| Formula | Symmetry | System | Theory | Distance from the Cd atom to its nearest neighbour, O (charge +3) [Å] | Displacement of the Cd atom from the lattice site (charge +3) [Å] | Distance from the Cd atom to its nearest neighbour, O (charge +2) [Å] | Displacement of the Cd atom from the lattice site (charge +2) [Å] | Distance from the Cd atom to its nearest neighbour, O (charge +1) [Å] | Displacement of the Cd atom from the lattice site (charge +1) [Å] |
|---|---|---|---|---|---|---|---|---|---|
| ferroelectric lithium niobate | R3c, no. 161 | substitutional cadmium impurity at the niobium site | HSE06 hybrid DFT | 2.12 | 0.42 | 2.12 | 0.39 | 2.13 | 0.30 |